Simulation summary

compound; space group; system; theory; result
GaAs; I-4m2; Sn substituting for As, under -3% of biaxial strain in the (001) plane, 1 in 16; DFT (PBEsol); "lattice parameter a 3.883 Å; c lattice constant 5.933 Å; average of the 4 shortest interatomic distances from the doping site 2.534 Å; relative change in mean atomic volume 1.020 %"
beta′-ZnAu; -; aluminum replacing zinc (Al_Zn), 1 out of 16; DFT (PBE); "lattice parameter a 3.188 Å; average of the 8 shortest interatomic distances from the doping site 2.722 Å; relative change in mean atomic volume 0.138 %"